Q: What does hybrid DFT (HSE06) give for an Y dopant on a La site in La2RuNi3 (R-3m) (1-in-8 replacement)?
A: The substitution energy is -0.2 eV.

Q: What does hybrid DFT (HSE06) give for Zn substituting for Mg in MgCuSnS4 (Imma) (1 in 4) (remark: doubtful: it includes the strain energy of another functional's geometry)?
A: The substitution energy is 1.5 eV.